A gain peak (mostly the O-H stretch of weakly hydrogen-bonded OH bonded to Ru and Si) in the infrared difference spectrum (after less before, reacting groups only, field normal to the surface, 20 cm-1 line width) of the step O-H* + Ru(EtCp)(dmpd) → O-Ru(dmpd)* + EtCpH (dmpd = 2,4-dimethylpentadienyl) on hydroxylated α-cristobalite SiO2(101) (single silanols, 4.9 OH/nm²) (slab model with a cell area of 1.6 nm²) was studied in r2SCAN+rVV10 (remark: not checked against measurements; the product may have lower forms), where its gain in integrated IR intensity per cell, taken as that of one line of matching height equals 4.1 km/mol.